Computed values

## β-Ga₂O₃ (C2/m) with 4.17% Ta occupancy of the Ga sublattice (N_Ta = 1.6×10²¹ cm⁻³), periodic array of neutral dopants, site beside 6 O, at the undoped r2SCAN lattice, no spin-orbit coupling
LAK on r²SCAN geometries results
remark: not checked against measurements
magnetic moment per dopant: 1.02 μB
magnetic moment on Ta: 0.73 μB
magnetic moment on Ta's neighbors: 0.01 μB

## boron-doped 4H-SiC (P6_3mc) with [B_C] = 7.6×10²⁰ cm⁻³ (1.56% of that sublattice), periodic array of neutral dopants, site beside 4 Si (quasi-cubic), at the undoped r2SCAN lattice, site symmetry 3m
DFT-r2SCAN results
remark: not checked against measurements; another form is close in energy, and other methods may prefer it; the moment in the relaxation may come from a coarse k-mesh
magnetic moment per dopant: 0.44 μB

## Ta-doped InGaZnO₄ (R3m, 25% of Ga sites substituted, 3.1×10²¹ cm⁻³), crystal with Ga and Zn in separate layers, periodic array of neutral dopants, at the undoped r2SCAN lattice, no spin-orbit coupling
TASK on r²SCAN geometries results
remark: not checked against measurements
magnetic moment per dopant: 0.94 μB
magnetic moment on Ta: 0.71 μB
magnetic moment on Ta's neighbors: -0.07 μB

## monoclinic β-Ga₂O₃ (C2/m) with 2.5% of the Ga atoms replaced by Ti (9.5×10²⁰ cm⁻³), periodic array of neutral dopants, site beside 6 O, at the undoped r2SCAN lattice, no spin-orbit coupling
DFT-r2SCAN results
remark: not checked against measurements; dopant states pin the Fermi level, so the carrier count is an estimate
magnetic moment per dopant: 0.93 μB
magnetic moment on Ti: 0.81 μB
magnetic moment on Ti's neighbors: -0.03 μB

## 2H-MoTe₂ (space group P63/mmc) with P replacing 2.08% of the Te atoms (5.4×10²⁰ cm⁻³), bulk layered crystal, periodic array of neutral dopants, at the undoped r2SCAN+rVV10 lattice, no spin-orbit coupling
r²SCAN on r²SCAN+rVV10 geometries results
remark: not checked against measurements; its carriers are neither clearly free nor bound
magnetic moment per dopant: 0.94 μB
magnetic moment on P: 0.16 μB
magnetic moment on P's neighbors: 0.19 μB

## Ga-doped 4H-SiC (P6₃mc, 1.0×10²¹ cm⁻³, 2.08% of C sites substituted), periodic array of neutral dopants, site beside 4 Si (hexagonal), at the undoped r2SCAN lattice, site symmetry 3m, no spin-orbit coupling
TASK on r²SCAN geometries results
remark: not checked against measurements; another form is close in energy, and other methods may prefer it
magnetic moment per dopant: 1 μB
magnetic moment on Ga: 0.24 μB
magnetic moment on Ga's neighbors: 0.17 μB

## InGaZnO4 (R3m) with W on 25% of the Zn sites (3.1×10²¹ cm⁻³), crystal with Ga and Zn in separate layers, periodic array of neutral dopants, at the undoped r2SCAN lattice, site symmetry m, no spin-orbit coupling
DFT-r2SCAN results
remark: not checked against measurements; another form is close in energy, and other methods may prefer it; its carriers are neither clearly free nor bound
magnetic moment per dopant: 2.92 μB
magnetic moment on W: 1.99 μB
magnetic moment on W's neighbors: 0.18 μB

## nitrogen-doped 4H-SiC (P6_3mc) with [N_Si] = 7.6×10²⁰ cm⁻³ (1.56% of that sublattice), periodic array of neutral dopants, site beside 4 C (quasi-cubic), at the undoped r2SCAN lattice, site symmetry m, no spin-orbit coupling
LAK on r²SCAN geometries results
remark: not checked against measurements; another form is close in energy, and other methods may prefer it
magnetic moment per dopant: 1 μB
magnetic moment on N: 0.23 μB
magnetic moment on N's neighbors: 0.28 μB

## hexagonal GaN (P63mc) with Ge substituting for 6.25% of the N atoms (2.7×10²¹ cm⁻³), periodic array of neutral dopants, at the undoped r2SCAN lattice, no spin-orbit coupling
LAK on r²SCAN geometries results
remark: not checked against measurements
magnetic moment per dopant: 0.57 μB
magnetic moment on Ge: 0.19 μB
magnetic moment on Ge's neighbors: 0.10 μB

## SiGe (F-43m) with N on 1.56% of the Ge sites (3.7×10²⁰ cm⁻³), ordered alloy, periodic array of neutral dopants, at the undoped r2SCAN lattice, site symmetry 3m, no spin-orbit coupling
TASK on r²SCAN geometries results
remark: not checked against measurements
magnetic moment per dopant: 1 μB
magnetic moment on N: 0.05 μB
magnetic moment on N's neighbors: 0.29 μB

## hexagonal GaN (P63mc) with Si substituting for 2.78% of the N atoms (1.2×10²¹ cm⁻³), periodic array of neutral dopants, at the undoped r2SCAN lattice, no spin-orbit coupling
HSE06 on r²SCAN geometries results
remark: not checked against measurements
magnetic moment per dopant: 1 μB
magnetic moment on Si: 0.20 μB
magnetic moment on Si's neighbors: 0.17 μB

## B-doped 4H-SiC (P6₃mc, 1.0×10²¹ cm⁻³, 2.08% of C sites substituted), periodic array of neutral dopants, site beside 4 Si (quasi-cubic), at the undoped r2SCAN lattice, site symmetry 3m, no spin-orbit coupling
TASK on r²SCAN geometries results
remark: not checked against measurements; another form is close in energy, and other methods may prefer it
magnetic moment per dopant: 0.34 μB
magnetic moment on B: 0.05 μB
magnetic moment on B's neighbors: 0.03 μB

## tetragonal SnO₂ (P42/mnm) with 4.17% of the Sn atoms replaced by W (1.1×10²¹ cm⁻³), periodic array of neutral dopants, at the undoped r2SCAN lattice, no spin-orbit coupling
HSE06 on r²SCAN geometries results
remark: not checked against measurements; dopant states pin the Fermi level, so the carrier count is an estimate
magnetic moment per dopant: 1.5 μB
magnetic moment on W: 1.16 μB
magnetic moment on W's neighbors: -0.05 μB

## 2H-WS₂ (space group P63/mmc) with Br replacing 1% of the S atoms (3.7×10²⁰ cm⁻³), bulk layered crystal, periodic array of neutral dopants, at the undoped r2SCAN+rVV10 lattice, no spin-orbit coupling
TASK on r²SCAN+rVV10 geometries results
remark: not checked against measurements; its carriers are neither clearly free nor bound
magnetic moment per dopant: 0.91 μB
magnetic moment on Br: 0.04 μB
magnetic moment on Br's neighbors: 0.59 μB

## hexagonal ZnO (P63mc) with Nb substituting for 6.25% of the Zn atoms (2.6×10²¹ cm⁻³), periodic array of neutral dopants, at the undoped r2SCAN lattice, no spin-orbit coupling
TASK on r²SCAN geometries results
remark: not checked against measurements
magnetic moment per dopant: 2.07 μB
magnetic moment on Nb: 1.59 μB
magnetic moment on Nb's neighbors: 0.00 μB

## 2H-WSe2 (P63/mmc) with Ta on 12.5% of the W sites (2.0×10²¹ cm⁻³), bulk layered crystal, periodic array of neutral dopants, at the undoped r2SCAN+rVV10 lattice, site symmetry -6m2
r²SCAN+rVV10 results
remark: not checked against measurements; the moment in the relaxation may come from a coarse k-mesh
magnetic moment per dopant: 0.34 μB

## InP (F-43m) with Ge replacing 3.7% of the P atoms (7.3×10²⁰ cm⁻³), periodic array of neutral dopants, at the undoped r2SCAN+rVV10 lattice, no spin-orbit coupling
LAK on r²SCAN geometries results
remark: not checked against measurements; its carriers are neither clearly free nor bound
magnetic moment per dopant: 0.14 μB
magnetic moment on Ge: 0.03 μB
magnetic moment on Ge's neighbors: 0.01 μB

## tetragonal SnO₂ (P42/mnm) with 6.25% of the Sn atoms replaced by W (1.7×10²¹ cm⁻³), periodic array of neutral dopants, at the undoped r2SCAN lattice, no spin-orbit coupling
HSE06 on r²SCAN geometries results
remark: not checked against measurements; dopant states pin the Fermi level, so the carrier count is an estimate
magnetic moment per dopant: 2 μB
magnetic moment on W: 1.51 μB
magnetic moment on W's neighbors: -0.02 μB

## C-substituted GaAs (F-43m, Ga-site dopant fraction 6.25%, dopant concentration 1.4×10²¹ cm⁻³), periodic array of neutral dopants, at the undoped r2SCAN lattice, no spin-orbit coupling
TASK on r²SCAN geometries results
remark: not checked against measurements; its carriers are neither clearly free nor bound
magnetic moment per dopant: 0.27 μB
magnetic moment on C: 0.04 μB
magnetic moment on C's neighbors: 0.06 μB

## hexagonal GaN (P63mc) in which Si substitutes for 2.08% of the N (dopant concentration 9.2×10²⁰ cm⁻³), periodic array of neutral dopants, at the undoped r2SCAN lattice, no spin-orbit coupling
TASK on r²SCAN geometries results
remark: not checked against measurements
magnetic moment per dopant: 1 μB
magnetic moment on Si: 0.20 μB
magnetic moment on Si's neighbors: 0.15 μB

## 4H-SiC (P63mc) with Ga on 1.56% of the C sites (7.6×10²⁰ cm⁻³), periodic array of neutral dopants, site beside 4 Si (hexagonal), at the undoped r2SCAN lattice, site symmetry 3m, no spin-orbit coupling
TASK on r²SCAN geometries results
remark: not checked against measurements; another form is close in energy, and other methods may prefer it
magnetic moment per dopant: 1 μB
magnetic moment on Ga: 0.24 μB
magnetic moment on Ga's neighbors: 0.17 μB

## W-doped InGaZnO₄ (R3m, 25% of Ga sites substituted, 3.1×10²¹ cm⁻³), crystal with Ga and Zn in separate layers, periodic array of neutral dopants, at the undoped r2SCAN lattice, site symmetry m, no spin-orbit coupling
LAK on r²SCAN geometries results
remark: not checked against measurements; another form is close in energy, and other methods may prefer it; its carriers are neither clearly free nor bound
magnetic moment per dopant: 2.75 μB
magnetic moment on W: 1.93 μB
magnetic moment on W's neighbors: 0.19 μB

## Ti-doped InGaZnO₄ (R3m, 25% of In sites substituted, 3.1×10²¹ cm⁻³), crystal with Ga and Zn in separate layers, periodic array of neutral dopants, at the undoped r2SCAN lattice, no spin-orbit coupling
LAK on r²SCAN geometries results
remark: not checked against measurements; dopant states pin the Fermi level, so the carrier count is an estimate
magnetic moment per dopant: 0.84 μB
magnetic moment on Ti: 0.75 μB
magnetic moment on Ti's neighbors: -0.03 μB

## N-doped 4H-SiC (P6₃mc, 1.3×10²¹ cm⁻³, 2.78% of Si sites substituted), periodic array of neutral dopants, site beside 4 C (quasi-cubic), at the undoped r2SCAN lattice, site symmetry m, no spin-orbit coupling
TASK on r²SCAN geometries results
remark: not checked against measurements; another form is close in energy, and other methods may prefer it
magnetic moment per dopant: 1 μB
magnetic moment on N: 0.27 μB
magnetic moment on N's neighbors: 0.26 μB

## 2H-MoSe2 (P63/mmc) with Nb on 12.5% of the Mo sites (2.0×10²¹ cm⁻³), bulk layered crystal, periodic array of neutral dopants, at the undoped r2SCAN+rVV10 lattice, no spin-orbit coupling
HSE06 on r²SCAN+rVV10 geometries results
remark: not checked against measurements
magnetic moment per dopant: 0.32 μB
magnetic moment on Nb: 0.06 μB
magnetic moment on Nb's neighbors: 0.01 μB

## Bi-doped 4H-SiC (P6₃mc, 3.0×10²¹ cm⁻³, 6.25% of C sites substituted), periodic array of neutral dopants, site beside 4 Si (hexagonal), at the undoped r2SCAN lattice, site symmetry 3m, no spin-orbit coupling
TASK on r²SCAN geometries results
remark: not checked against measurements; another form is close in energy, and other methods may prefer it
magnetic moment per dopant: 0.51 μB
magnetic moment on Bi: 0.12 μB
magnetic moment on Bi's neighbors: 0.07 μB

## 4H-SiC (P63mc) with N on 2.08% of the Si sites (1.0×10²¹ cm⁻³), periodic array of neutral dopants, site beside 4 C (hexagonal), at the undoped r2SCAN lattice, site symmetry 3m, no spin-orbit coupling
DFT-r2SCAN results
remark: not checked against measurements; another form is close in energy, and other methods may prefer it
magnetic moment per dopant: 1 μB
magnetic moment on N: 0.22 μB
magnetic moment on N's neighbors: 0.28 μB

## 2H-WSe2 (P63/mmc) with N on 1.56% of the Se sites (5.0×10²⁰ cm⁻³), bulk layered crystal, periodic array of neutral dopants, at the undoped r2SCAN+rVV10 lattice, no spin-orbit coupling
r²SCAN on r²SCAN+rVV10 geometries results
remark: not checked against measurements; its carriers are neither clearly free nor bound
magnetic moment per dopant: 0.74 μB
magnetic moment on N: 0.12 μB
magnetic moment on N's neighbors: 0.05 μB

## InP (F-43m) with C on 3.12% of the In sites (6.1×10²⁰ cm⁻³), periodic array of neutral dopants, at the undoped r2SCAN+rVV10 lattice, site symmetry 3m, no spin-orbit coupling
LAK on r²SCAN geometries results
remark: not checked against measurements; another form is close in energy, and other methods may prefer it
magnetic moment per dopant: 1 μB
magnetic moment on C: 0.35 μB
magnetic moment on C's neighbors: 0.00 μB

## N-doped 3C-SiC (F-43m) with 3.7% of the Si sites substituted (1.8×10²¹ cm⁻³), periodic array of neutral dopants, at the undoped r2SCAN lattice, site symmetry 3m, no spin-orbit coupling
TASK on r²SCAN geometries results
remark: not checked against measurements
magnetic moment per dopant: 1 μB
magnetic moment on N: 0.26 μB
magnetic moment on N's neighbors: 0.28 μB

## In-doped 3C-SiC (F-43m) with 3.12% of the C sites substituted (1.5×10²¹ cm⁻³), periodic array of neutral dopants, at the undoped r2SCAN lattice, no spin-orbit coupling
HSE06 on r²SCAN geometries results
remark: not checked against measurements
magnetic moment per dopant: 1 μB
magnetic moment on In: 0.24 μB
magnetic moment on In's neighbors: 0.20 μB

## InGaZnO4 (R3m) with Nb on 25% of the In sites (3.1×10²¹ cm⁻³), crystal with Ga and Zn in separate layers, periodic array of neutral dopants, at the undoped r2SCAN lattice, site symmetry 3m, no spin-orbit coupling
LAK on r²SCAN geometries results
remark: not checked against measurements; another form is close in energy, and other methods may prefer it; its carriers are neither clearly free nor bound
magnetic moment per dopant: 1.6 μB
magnetic moment on Nb: 1.21 μB
magnetic moment on Nb's neighbors: -0.01 μB